Computed values

| Formula | Symmetry | System | Method | Remark | Result |
|---|---|---|---|---|---|
| Si dangling bond with mixed Ge/O/Si backbonding near the interface of a HfO2/SiO2 stack on Si0.75Ge0.25(001) pseudomorphic to Si | - | 0.6 Å into the Si0.75Ge0.25 from interface 1, the upper (001) face of Si0.75Ge0.25 against SiO2, total charge 0, reaction: among the atoms of Si-Cl + H2O, a step that breaks Si-Cl and O-H and forms Si-O, Hf-Cl and O-H | r²SCAN + harmonic transition-state theory | one path at one site in one model; a more direct path may be much lower; only H's modes are counted, with one too many at the saddle; no tunnelling; not checked against measurements | kinetic isotope effect on the forward rate, hydrogen over deuterium (at 125 °C) 2.2; kinetic isotope effect on the forward rate, hydrogen over deuterium (at 400 °C) 1.6; kinetic isotope effect on the reverse rate, hydrogen over deuterium (at 125 °C) 2.0; kinetic isotope effect on the reverse rate, hydrogen over deuterium (at 400 °C) 1.5 |
| hexagonal La2O3 | P-3m1 | vacancy of O, charge -2, spin 1, on the O site with 4 La at a mean 2.39 Å, about C3v symmetry, nucleus: O with 4 La at 2.35 to 2.48 Å, 7.78 Å from the atom with the most spin | hybrid DFT (HSE06) | - | net p spin on the atom (in its PAW sphere) -0.001 electrons |